DFT results

Al4PAs3 (Amm2), +1.8% shear strain between [001] and [010] by DFT-PBEsol → strain energy per atom 1.192 meV atom⁻¹, shearing stress 0.958 GPa
ScVSi2 (Pmn21), +2% biaxial strain in the (001) plane, other dimensions held by PET-MAD-S 1.6 (machine-learned potential) → strain energy per atom 11.66 meV atom⁻¹, mean in-plane stress (negative in compression) 5.838 GPa
indium gallium aluminum nitride (In3GaAl2N6) (P3m1), +2.4% biaxial strain in the (11-20) plane, other dimensions held by PET-OMat-S (machine-learned potential) → strain energy per atom 16.29 meV atom⁻¹, mean in-plane stress (negative in compression) 7.673 GPa
Sn2Ge2SeTe3 (Cm), -1.6% uniaxial strain along [001] by DFT-PBE → strain energy per atom 0.797 meV atom⁻¹, σ (uniaxial, tension positive) -0.551 GPa
ZrTa2 intermetallic (I4/mmm), +3% uniaxial strain along [001], other dimensions held by EAM (force field) → strain energy per atom 11.57 meV atom⁻¹, σ (uniaxial, tension positive) 6.194 GPa
tin silicide (Sn2Si3) (Cm), +2% biaxial strain in the (001) plane, other dimensions held by PET-OMat-S (machine-learned potential) → strain energy per atom 8.608 meV atom⁻¹, mean in-plane stress (negative in compression) 2.522 GPa
1T-hafnium diselenide (P-3m1), -3% biaxial strain in the (0001) plane by CHGNet 0.3.0+D3(BJ) (machine-learned potential) → strain energy per atom 8.368 meV atom⁻¹, mean in-plane stress (negative in compression) -1.802 GPa
MoSSe (P-6m2), -0.8% uniaxial strain along [1-100] by DFT (LDA) → strain energy per atom 0.763 meV atom⁻¹, σ (uniaxial, tension positive) -1.691 GPa
anti-Ruddlesden-Popper Sr4Sb2O (I4/mmm), +6.75% shear strain between [100] and [001] by PET-OMat-S (machine-learned potential) → strain energy per atom 10.98 meV atom⁻¹, shearing stress 1.682 GPa
bismuth aluminum iron oxide (Bi2AlFeO6) (R3), -1.5% uniaxial strain along [0001] by MACE-MPA-0 (machine-learned potential) (remark: not the ground state) → strain energy per atom 1.349 meV atom⁻¹, σ (uniaxial, tension positive) -2.327 GPa
YPbPS (P4/mmm), -1.5% biaxial strain in the (001) plane by MACE-MPA-0 (machine-learned potential) → strain energy per atom 6.395 meV atom⁻¹, mean in-plane stress (negative in compression) -2.869 GPa
Ga2AlPAs2 (P3m1), +1.2% uniaxial strain along [0001] by GFN1-xTB (tight binding) → strain energy per atom 0.944 meV atom⁻¹, σ (uniaxial, tension positive) 1.138 GPa